Task: estimate the LDA result for In4GaAlN6 (space group P3m1) (+1% uniaxial strain along [11-20]).
Answer: hole effective mass (harmonic mean over directions) 0.166 m_0, energy relative to the unstrained structure 0.733 meV atom⁻¹ and σ (uniaxial, tension positive) 1.814 GPa

Q: What does PBE give for L12 CuPt3 (space group Pm-3m) (+2.4% shear strain between [110] and [001])?
A: The near-Fermi-level density of states (DOS, window half-width ≈ 0.2 eV) is 0.859 states/eV per atom, the energy relative to the unstrained structure is 2.624 meV atom⁻¹ and the τ is 2.373 GPa.

Task: estimate the PET-MAD-S 1.6 (machine-learned potential) result for monoclinic Al$_{8}$GaInP$_{10}$ (space group Cm, no. 8).
Answer: θ$_{D}$^el 482.1 K

Task: estimate the PBEsol result for tetragonal NiScLuO$_{4}$ (space group I4mm, no. 107).
Answer: near-Fermi-level density of states (DOS, window half-width ≈ 0.2 eV) 0.211 states/eV per atom, spin polarization ratio near the Fermi energy -52.25 % and maximum site-projected spin moment 0.443 μ_B

Q: What does PBEsol give for monoclinic Mo$_{2}$W$_{2}$Ta (space group C2/m, no. 12) (+1.6% biaxial strain parallel to (001), zero out-of-plane strain)?
A: The near-Fermi-level density of states (DOS, window half-width ≈ 0.2 eV) is 0.444 states/eV per atom, the energy relative to the unstrained structure is 15.44 meV atom⁻¹ and the mean in-plane stress σ$_{∥}$ (positive = tensile) is 9.569 GPa.

Task: estimate the PBEsol result for tetragonal Al$_{5}$P$_{4}$As (space group I-4, no. 82) (remark: without LO-TO splitting).
Answer: highest-frequency Γ mode without LO–TO splitting 430 cm-1

Q: What does HSE06 give for monoclinic VTa$_{3}$Se$_{10}$ (space group Pm, no. 6) (pressure: 5 GPa)?
A: The computed VBM–CBM gap is 0.00 eV.

Task: estimate the PBE result for LuIn3 (space group Pm-3m) (on the lattice of LaIn3).
Answer: average nearest-neighbor distance ⟨d$_{NN}$⟩ 3.390 Å and average Lu-site bond length (12 nearest neighbors) 3.390 Å